{"compound": "LaSbO4", "space_group": "C2/c", "method": "HISS", "calculated smallest direct gap [eV]": 5.428}
{"compound": "B3 BeS", "method": "HISS", "calculated smallest direct gap [eV]": 7.471}
{"compound": "Cs2ZrBr5I", "space_group": "I4mm", "system": "+0.8% (100) biaxial strain", "method": "LDA", "calculated smallest direct gap [eV]": 2.235}
{"compound": "HfPtSe3Te", "space_group": "P3m1", "system": "under biaxial strain of +1.5% in the (0001) plane, other dimensions fixed", "method": "HSEsol", "calculated smallest direct gap [eV]": 1.162}